DFT results

W2MoCrN4 (space group P-3m1) | WC (remark: doubtful) | density of states within about 0.4 eV of the Fermi level: 0.483 states/eV per atom
monoclinic Si7CGe6 (space group Cm), point defect Ga(Si) (site 3 of 7), 14.3% Ga-doped | GFN1-xTB (tight binding) | density of states within about 0.4 eV of the Fermi level: 0.230 states/eV per atom
trigonal MoW5C3Si3 (space group P31m) | DFT-PBEsol | density of states within about 0.4 eV of the Fermi level: 0.402 states/eV per atom | energy of mixing from Mo2CSi and W2CSi in the P-6m2 structure: -1.985 meV/atom
WMoGe2Si2 (space group P4mm), Ga substituting for Ge (next to 1 Mo, 5 Si and 4 W), 25% Ga | DFT-PBEsol | density of states within about 0.4 eV of the Fermi level: 0.251 states/eV per atom